According to B3LYP-D4/C-PCM, the second saddle point on the path by which F⁻ cleaves the Sn–O bond of the SnO2 model compound Sn(OH)3-OSn(OH)3 in water (4 further explicit waters, etchant at 1 mol/L, a path on which the metal first binds the new group; at this point: Sn-O breaks) has a distance between the central Sn and the leaving O of 3.185 Å and a magnitude of the imaginary wavenumber of 54 cm^-1.